DFT results

Within DFT-r2SCAN, Al2GaScN4 in Pmm2, no. 25 (+1% biaxial strain in the (001) plane) is found to have a minimum optical phonon frequency ω_min at the Γ point (imaginary modes negative) of 162.1 1/cm, an average high-frequency dielectric constant of 5.192 and a directionally averaged long-wavelength refractive index of 2.279.
ScY4N5 in I4/m was studied in DFT-HSE06 (remark: doubtful: two programs disagree under PBEsol), where its minimum optical phonon frequency ω_min at the Γ point (imaginary modes negative) equals -87.85 1/cm.